LDA predicts that Ga substituting for In (5-fold site) in In2S3 (P61) (1 in 12) (remark: doubtful: it includes the strain energy of another functional's geometry) has a substitution energy of -0.05 eV.